Calculated properties

| Compound | Symmetry | Case | Method | Result |
|---|---|---|---|---|
| HfZr₄Zn₃ | P4/mmm, no. 123 | W_Zr center (next to 4 Hf, 4 Zn and 4 Zr), 1 of 16 replaced | PBEsol | cell parameter a 3.135 angstrom; unit cell dimension c 15.21 angstrom; average nearest-neighbor distance at the 12-coordinate dopant site 2.950 angstrom; relative change in volume per atom -1.309 % |
| Ti₆Pt₇Al₁₆ | Fm3̄m, no. 225 | Ni_Pt center (site 1 of 2), 1 of 7 replaced | r2SCAN | cell parameter a 12.10 angstrom; average nearest-neighbor distance at the 8-coordinate dopant site 2.450 angstrom; relative change in volume per atom -1.550 % |
| Y8Sb3PTe4 | R-3m | Pb substituting for Sb, 1 in 6 | r2SCAN | cell parameter a 8.660 angstrom; unit cell dimension c 21.38 angstrom; average nearest-neighbor distance at the 6-coordinate dopant site 3.023 angstrom; relative change in volume per atom 0.345 % |
| MgPd4Zn3 | P4/mmm | Pb substituting for Mg, 25% Pb | r2SCAN | cell parameter a 4.098 angstrom; unit cell dimension c 6.956 angstrom; average nearest-neighbor distance at the 12-coordinate dopant site 2.841 angstrom; relative change in volume per atom 2.206 % |
| CuHg₂GaTe₄ | I4̄2m, no. 121 | P_Te center, 1 of 16 replaced | r2SCAN | cell parameter a 6.188 angstrom; unit cell dimension c 12.72 angstrom; average nearest-neighbor distance at the 4-coordinate dopant site 2.384 angstrom; relative change in volume per atom -2.462 % |
| D022 TaAl₃ | - | Be_Al center (site 1 of 2), 1 of 27 replaced | r2SCAN | cell parameter a 3.818 angstrom; unit cell dimension c 8.509 angstrom; average nearest-neighbor distance at the 12-coordinate dopant site 2.774 angstrom; relative change in volume per atom -0.851 % |
| Zr4In2N | I41/amd | - | r2SCAN | cell parameter a 4.408 angstrom; unit cell dimension c 28.18 angstrom; mass per unit volume 7.379 g/cm3; mean nearest-neighbor separation 2.504 angstrom; minimum nearest-neighbour distance 2.205 angstrom |
| 1T-NbS₂ | - | O_S center, 1 of 18 replaced | r²SCAN+D3(BJ) | cell parameter a 3.349 angstrom; unit cell dimension c 5.905 angstrom; average nearest-neighbor distance at the 3-coordinate dopant site 2.094 angstrom; relative change in volume per atom -0.796 % |
| Ruddlesden–Popper Ba₃Sn₂O₇ | - | Ta_Sn center, 1 of 4 replaced | r2SCAN | cell parameter a 4.168 angstrom; unit cell dimension c 21.88 angstrom; average nearest-neighbor distance at the 6-coordinate dopant site 2.004 angstrom; relative change in volume per atom 2.412 % |
| PuOF | P4/nmm | Cl substituting for O, 1 in 8 | PBEsol | cell parameter a 3.996 angstrom; unit cell dimension c 5.698 angstrom; average nearest-neighbor distance at the 4-coordinate dopant site 2.539 angstrom; relative change in volume per atom 5.464 % |
| Hf5Ti2C7 | P-1 | B substituting for C (site 2 of 4), 1 in 14 | r2SCAN | cell parameter a 3.232 angstrom; lattice parameter b 7.236 angstrom; unit cell dimension c 7.915 angstrom; average nearest-neighbor distance at the 6-coordinate dopant site 2.340 angstrom; relative change in volume per atom 0.717 % |
| USeO₅ | P2₁/m, no. 11 | P_O center (site 1 of 3), 1 of 20 replaced | rVV10 | cell parameter a 4.373 angstrom; lattice parameter b 9.654 angstrom; unit cell dimension c 5.415 angstrom; mean distance between the dopant and the closest atom 2.241 angstrom; relative change in volume per atom 5.168 % |